First-principles data

r2SCAN+rVV10 gives the reaction Si-O + H2 → Si-H + H-O of one molecule with one Si-O bond in MgSiO3 with an amorphous structure (product, representative 1.68 Å bond, attacked Si with 4 O neighbours, leaving O with 2 Si + 1 Mg neighbours at 90° and 154° to the bond) (remark: a learned potential made the glass; other bonds change too) a leaving-group distance d(Si–O_lg) at the attacked Si of 2.64 angstrom, a d(Si–H) between the attacked atom and the attacking atom from the molecule of 1.47 angstrom, a H(attacking)–H(transferred) distance of 2.42 angstrom and an internuclear distance r from the migrating H to the leaving-group O of 0.98 angstrom. r2SCAN+rVV10 gives the reaction Si-O + CH3OH → Si-OCH3 + H-O of one molecule with one Si-O bond in borophosphosilicate glass (BPSG) with 3 B and 2 P atoms per 14 Si atoms (Si28B6P4O75 cell) (single typical site, bond length 1.61 Å, target Si coordination: 4 O, leaving O coordination: 2 Si, bond angle at O: 137°, molecule alongside but not yet reacted) (remark: the glass is a bond-switching model) a leaving-group distance d(Si–O_lg) at the attacked Si of 1.62 angstrom, a distance from the molecule-derived O to the attacked Si site of 4.58 angstrom, a distance between the O of the molecule and the transferred H of 0.97 angstrom and an internuclear distance r from the migrating H to the leaving-group O of 3.17 angstrom. r2SCAN+rVV10 gives the reaction Si-O + HCl → Si-Cl + H-O of one molecule with one Si-O bond in HfSiO4 with an amorphous structure (one 1.61 Å bond selected for a low-lying TS, attacked Si [4 O], leaving O [1 Si, 1 Hf], angle 109° to the bond, product) (remark: a learned potential made the glass; other bonds change too; the molecule splits at another bond first; the attacked bond doesn't fully break) a leaving-group distance d(Si–O_lg) at the attacked Si of 1.79 angstrom, a distance from the molecule-derived Cl to the attacked Si site of 2.17 angstrom, a distance between the Cl of the molecule and the transferred H of 3.13 angstrom and an internuclear distance r from the migrating H to the leaving-group O of 0.98 angstrom. r2SCAN+rVV10 gives the reaction Si-O + NH3 → Si-NH2 + H-O of one molecule with one Si-O bond in Hf2Si2O5N2 with an amorphous structure (at one 1.6 Å bond picked as typical, with the attacked Si bonded to 2 O and 2 N, and the leaving O to 1 Si and 2 Hf at angles of 94° and 154° to the bond, at the transition state) (remark: a learned potential made the glass; other bonds change too; the highest of 3 saddles; a higher saddle may lie on the way) a leaving-group distance d(Si–O_lg) at the attacked Si of 2.10 angstrom, a distance from the molecule-derived N to the attacked Si site of 1.89 angstrom, a distance between the N of the molecule and the transferred H of 2.47 angstrom and an internuclear distance r from the migrating H to the leaving-group O of 1.03 angstrom. r2SCAN+rVV10 predicts that the reaction Si-O + NH3 → Si-NH2 + H-O of one molecule with one Si-O bond in amorphous SiO_x (x = 1.5) in a supercell of composition Si44O66 (at a single Si–O bond (length 1.63 Å) picked for a low-lying product, the Si attacked having 4 O bonded and the O leaving having 2 Si, angled 153° to the bond, molecule beside it, pre-reaction) (remark: the glass is a bond-switching model) has a leaving-group distance d(Si–O_lg) at the attacked Si of 1.64 angstrom, a distance from the molecule-derived N to the attacked Si site of 3.57 angstrom, a distance between the N of the molecule and the transferred H of 1.02 angstrom and an internuclear distance r from the migrating H to the leaving-group O of 3.55 angstrom. r2SCAN+rVV10 predicts that the reaction Si-O + NH3 → Si-NH2 + H-O of one molecule with one Si-O bond in amorphous SiO2 of low density (at one 1.63 Å bond picked for a low transition state and for a low product, with the attacked Si bonded to 4 O, and the leaving O to 2 Si at an angle of 160° to the bond, with the molecule beside it, before it reacts) (remark: the glass is a bond-switching model) has a leaving-group distance d(Si–O_lg) at the attacked Si of 1.69 angstrom, a distance from the molecule-derived N to the attacked Si site of 2.00 angstrom, a distance between the N of the molecule and the transferred H of 1.02 angstrom and an internuclear distance r from the migrating H to the leaving-group O of 2.59 angstrom. r2SCAN+rVV10 gives the reaction Si-O + HCl → Si-Cl + H-O of one molecule with one Si-O bond in borosilicate glass with an atomic ratio B:Si = 4:15 (modeled as Si30B8O72) (at one 1.63 Å bond picked for a low product, with the attacked Si bonded to 4 O, and the leaving O to 1 B and 1 Si at an angle of 137° to the bond, with the molecule beside it, before it reacts) (remark: the glass is a bond-switching model) a leaving-group distance d(Si–O_lg) at the attacked Si of 1.63 angstrom, a distance from the molecule-derived Cl to the attacked Si site of 3.22 angstrom, a distance between the Cl of the molecule and the transferred H of 1.28 angstrom and an internuclear distance r from the migrating H to the leaving-group O of 2.42 angstrom. r2SCAN+rVV10 predicts that the reaction Si-O + HBr → Si-Br + H-O of one molecule with one Si-O bond in amorphous SiO_x (x = 1.75) in a supercell of composition Si40O70 (at one 1.63 Å bond picked as typical, with the attacked Si bonded to 3 O and 1 Si, and the leaving O to 2 Si at an angle of 147° to the bond, in the product) (remark: the glass is a bond-switching model; the attacked bond doesn't fully break) has a leaving-group distance d(Si–O_lg) at the attacked Si of 1.82 angstrom, a distance from the molecule-derived Br to the attacked Si site of 2.48 angstrom, a distance between the Br of the molecule and the transferred H of 3.96 angstrom and an internuclear distance r from the migrating H to the leaving-group O of 1.00 angstrom.